Simulation summary

Task: estimate the HISS result for Sc2CrH6(111) surface in Fm-3m (thickness t = 3.7 Å).
Answer: electron affinity 1.91 eV

Task: estimate the PBEsol+DMFT result for Fe5Co4Si3 in Imm2.
Answer: largest screened d-shell local moment in the paramagnetic phase 2.462 μ_B and largest instantaneous d-electron local moment 2.689 μ_B

Q: What does DFT-PBEsol give for the (110) surface of Ag2CuIn4 in C2/m (12.2 Å film)?
A: The WF is 4.10 eV.

Q: What does PET-OMAD-S (machine-learned potential) give for Sr2PtNiO6 in R-3?
A: The frequency of the lowest Γ-point optical mode (negative values denote imaginary frequencies) is 58.04 1/cm.

Q: What does HSE12s give for antimony incorporated on the niobium sublattice (SbNb) (next to 1 C and 5 N) in Ti5Nb3C2N6 in Pm (1 in every 6 substituted)?
A: The electronic DOS in a window of about ±0.4 eV centered on the Fermi energy is 0.309 states/eV per atom.

Task: estimate the SCAN+rVV10 result for a neutral gallium monovacancy (VGa) (site 3 of 6) in Ga6P3As2Sb in Pmm2 (cell size N_atoms = 24) (remark: doubtful: the moment doesn't fit the electron count, so bands are partly filled on this k-mesh).
Answer: net μ_spin per cell 1.565 μ_B and largest local spin magnetic moment μ_spin 0.187 μ_B

Q: What does DFT-PBEsol give for a neutral indium-on-aluminum antisite defect (InAl) in In5Al2As7 in I-4m2 (cell size N_atoms = 28)?
A: The computed highest occupied to lowest unoccupied eigenvalue gap is 0.120 eV.

Q: What does vdW-DF3-opt1 give for a (100) film of YIn6 (about 10 Å thick, with Sn for the outermost In)?
A: The electronic DOS in a window of about ±0.2 eV centered on the Fermi energy is 0.527 states/eV per atom.

Task: estimate the HISS+SOC result for TiTa4C4 in I4/m.
Answer: electronic DOS in a window of about ±0.4 eV centered on the Fermi energy 0.253 states/eV per atom

Q: What does SevenNet-l3i5 (machine-learned potential) give for indium incorporated on the zinc sublattice (InZn) in MgZn2S3 in Cm (1 in every 10 substituted)?
A: The energy of substitution is 0.95 eV.

Task: estimate the DFT (r2SCAN) result for the (100) surface of Sc2CoSi2 in P4/mbm (15.2 Å film).
Answer: electronic DOS in a window of about ±0.2 eV centered on the Fermi energy 0.688 states/eV per atom

Task: estimate the PET-OMAD-S (machine-learned potential) result for VPd12 in Im-3.
Answer: bulk modulus B 176 GPa